Q: What does DFT-PBEsol give for AuCu$_{3}$(110) (Pmmm) (4.3 Å film)?
A: The vacuum work function is 5.08 eV.

Task: estimate the vdW-DF3-opt1 result for GeYZr(001) (I4/mmm) (7.9 Å film).
Answer: vacuum work function 3.02 eV

Q: What does hybrid DFT (HSE06) give for Ba$_{4}$Ca$_{3}$Sr$_{2}$(010) (C2/m) (4.7 Å film)?
A: The vacuum work function is 2.39 eV.

Task: estimate the DFT-PBEsol result for B$_{2}$GdRu$_{2}$(001) (Fddd) (4.9 Å film).
Answer: vacuum work function 3.43 eV